According to r2SCAN+rVV10 on rev-vdW-DF2 geometries, an ordered monolayer of the phosphonic acid C12H27O3P (R-PO(OH)2 → RPO3H* + ½ H2, R = dodecyl) on Co(0001) (clean surface) (3.81 molecules/nm², 1 per cell) (remark: not checked against measurements; uncertain by about 0.2 μB) has a Δμ_spin of the ferromagnetic slab (coated − uncoated) of 0.4 μB per molecule.